DFT results

r²SCAN+rVV10 run on C14H13NO5 [P-1] finished: formation energy = -0.20 eV per atom